Computed values

With PBEsol, we obtain for Li at the Co position (site 1 of 2) in dicobalt silicide in Pnma (1 in every 16 substituted) a cell length a of 4.811 Å, a unit cell dimension b of 3.687 Å, a cell parameter along the c axis of 6.961 Å, a ⟨d⟩ from the doped site to its 13 NNs of 2.510 Å and a per-atom volume change ΔV/V0 of 0.361 %.